Ti2FeCo [P4/mmm]
functional: DFT-r2SCAN
Ti magnetic moment: -0.56 μB
Fe magnetic moment: 1.47 μB
Co magnetic moment: 1.33 μB

MgZrIn2 [P4/mmm]
functional: DFT-r2SCAN
average Bader charge of Mg: 1.48 e
average Bader charge of Zr: 0.82 e
average Bader charge of In: -1.15 e

YFePdSi2 [I-4m2]
functional: DFT-r2SCAN
average Bader charge of Y: 1.75 e
average Bader charge of Fe: -0.03 e
average Bader charge of Pd: -1.12 e
average Bader charge of Si: -0.30 e

KVOBr4 [C2]
functional: r²SCAN+rVV10
effective hole mass along a direction tilted 2° from the c axis: 1.1 m0
mh* (2° from a*): 7.0 m0
effective mass of holes in the b direction: 31 m0

Hf3MnRh2 [P4/mmm]
functional: DFT-r2SCAN
electric field gradient (EFG) Vzz at manganese nuclei: 1.75 ×10²¹ V/m²
EFG asymmetry parameter η at the Mn site: 0.00
Mn quadrupolar coupling constant CQ (absolute value): 14.0 MHz
max. NQR freq. (Mn): 4.19 MHz
electric field gradient (EFG) Vzz at rhodium nuclei: -3.74 ×10²¹ V/m²
EFG asymmetry parameter η at the Rh site: 0.00

Y3Cu4Sn2Si2 [Immm]
functional: DFT-r2SCAN
reflectivity at 450 nm: 49 %
reflectivity at 550 nm: 49 %
reflectivity at 633 nm: 52 %
reflectivity at 650 nm: 52 %

Bi4Co6O19 [R3]
functional: r²SCAN+U
Bi 6s contribution to N(EF) in states per eV per Bi atom: 0.13
Bi 6p contribution to N(EF) in states per eV per Bi atom: 0.016
Co 3d contribution to N(EF) in states per eV per Co atom: 0.19
O 2p contribution to N(EF) in states per eV per O atom: 0.22

C2H3KN8O2 [P-1]
functional: DFT-HSE06
calculated Eg (direct): 3.69 eV
calculated Eg (with SOC): 3.69 eV

CaY2S4 [Fd-3m]
functional: r²SCAN+rVV10
calculated energy band gap: 2.88 eV

Ba6PdP [C2/m]
functional: r²SCAN+rVV10
remark: metallic, and in good metals electrons carry most of the heat
B/G ratio: 1.67
speed of longitudinal sound waves: 2.37 km/s
shear-wave speed cs: 1.37 km/s
Debye-averaged speed of sound: 1.52 km/s
Debye temperature: 121 K
minimum lattice contribution to the thermal conductivity: 0.20 W m⁻¹ K⁻¹

Cs2Rb4BiSb [P-6m2]
functional: r²SCAN+rVV10 shifted to the HSE06 gap
long-wavelength index of refraction: 2.72
ε_inf: 7.41
n at 589 nm: 2.71
long-wavelength birefringence: 0.278
birefringence at 589 nm: 0.669
absorption threshold for vertical transitions at α = 1 μm⁻¹: 0.57 eV

Pd2PtCu3 [Cmmm]
functional: DFT-r2SCAN
ρλ along the worst axis: 11.4 ×10⁻¹⁶ Ω m²

K2PtIn2O6 [C2/m]
functional: DFT-r2SCAN
average Bader charge of K: 0.85 e
average Bader charge of Pt: 1.54 e
average Bader charge of In: 1.88 e
average Bader charge of O: -1.17 e

BaAgGe2 [Cmcm]
functional: DFT-r2SCAN
cell volume per atom: 26.5 Å³ per atom

C28H18N6O10Zn2 [P-1]
functional: r²SCAN+rVV10
avg. Bader vol. (Zn): 10.5 Å3
avg. Bader vol. (C): 9.2 Å3
avg. Bader vol. (O): 15.9 Å3
avg. Bader vol. (N): 13.3 Å3
avg. Bader vol. (H): 5.8 Å3

Tl2RhF8 [C2/m]
functional: DFT-r2SCAN
first-neighbor distance r(Rh–F): 1.95 Å
first-neighbor distance r(Tl–F): 2.23 Å

Cs4CuSb2Br12 [C2/m]
functional: r²SCAN+U+rVV10
Cu 3d contribution to N(EF) in states per eV per Cu atom: 0.40
Sb 5s contribution to N(EF) in states per eV per Sb atom: 0.22
Sb 5p contribution to N(EF) in states per eV per Sb atom: 0.023
Br 4p contribution to N(EF) in states per eV per Br atom: 0.15

HfGe(BO3)2 [R-3]
functional: r²SCAN shifted to the HSE06 gap
refractive index perpendicular to the c axis at 589 nm: 2.06
refractive index for 589 nm light polarised parallel to the c-axis: 1.99

Cs3Na2UCl9 [P-3m1]
functional: r²SCAN+U
first-neighbor distance r(Na–Cl): 2.63 Å
first-neighbor distance r(U–Cl): 2.63 Å
first-neighbor distance r(Cs–Cl): 3.46 Å

Ag2AuF6 [C2/c]
functional: DFT-HSE06
maximum magnitude of the atomic-sphere moment μ(Ag): 0.32 μB
maximum magnitude of the atomic-sphere moment μ(F): 0.13 μB

Zr2Ni6Ge [P-3m1]
functional: DFT-r2SCAN
occupation n_4d per Zr atom: 3.1
band center ε_4d − EF of occupied Zr states: -2.83 eV
occupation n_3d per Ni atom: 8.8
band center ε_3d − EF of occupied Ni states: -2.21 eV
occupation n_4s per Ge atom: 1.4
band center ε_4s − EF of occupied Ge states: -10.07 eV

FrKMnBr4 [P21/m]
functional: r²SCAN+U+rVV10
maximum spin moment within an atomic sphere: 4.37 μB

C7H7Cl2NO2S [P-1]
functional: r²SCAN+rVV10
linear pressure coefficient of Eg: -107 meV/GPa
calculated band gap volume deformation potential: 1.30 eV
calculated change in the smallest direct energy gap per unit volumetric strain: 1.04 eV
bulk modulus: 12.2 GPa

Rb3LaSb2O8 [P-3m1]
functional: DFT-HSE06
calculated Eg (direct): 4.67 eV
calculated Eg (with SOC): 4.64 eV
calculated smallest same-k valence-to-conduction gap with SOC: 4.64 eV